{"compound": "SbAsTe₂Se", "space_group": "C2/m, monoclinic", "method": "r2SCAN+rVV10", "volume [Å³ per atom]": 29.2}
{"compound": "TmMn₂Si₂C", "space_group": "P4/mmm, tetragonal", "method": "DFT-r2SCAN", "formation energy [eV per atom]": -0.44}
{"compound": "Mn₄Rh₂AlGe", "space_group": "I4mm, tetragonal", "method": "DFT-r2SCAN", "volume [Å³ per atom]": 14.0}
{"compound": "La2VN3", "space_group": "Immm", "method": "DFT-r2SCAN", "formation energy [eV per atom]": -1.45}
{"compound": "HfPtCu", "space_group": "Cmcm", "system": "(010) surface", "method": "DFT-r2SCAN", "work function [eV]": 4.52}
{"compound": "CsLiFeCrV2O9", "space_group": "P21/m", "method": "DFT-r2SCAN", "formation energy [eV per atom]": -2.36}
{"compound": "GeNb₂O₅", "space_group": "P2₁/c, monoclinic", "method": "DFT-r2SCAN", "magnetic moment [μB per atom]": 0.00}
{"compound": "NaBaOsReO₆", "space_group": "F4̄3m, cubic", "method": "DFT-HSE06", "computed least direct gap [eV]": 1.24, "density [g/cm³]": 8.62, "energy above competing phases [meV/atom]": 159}
{"compound": "SrMnGa₂O₆", "space_group": "I4₁/a, tetragonal", "method": "r2SCAN+U", "remark": "the magnetic order is undecided", "magnetic moment [μB per atom]": 0.30}
{"compound": "ScGeBO₅", "space_group": "C2/c, monoclinic", "method": "DFT-r2SCAN", "density [g/cm³]": 4.75, "energy above competing phases [meV/atom]": 61, "cohesive energy [eV/atom]": 6.20}
{"compound": "Cu₂HfRuS₅", "space_group": "R3m, rhombohedral", "method": "r2SCAN+rVV10", "remark": "the magnetic order is undecided", "largest atomic moment [μB]": 0.12, "magnetisation [T]": 0.01, "size of the spin polarisation at Fermi level [%]": 9, "lead of parallel spins over the best other order [meV per magnetic atom]": 1}
{"compound": "CuMgNiCoSe₄", "space_group": "P3m1, trigonal", "method": "r2SCAN+rVV10", "magnetic moment [μB per atom]": 0.32}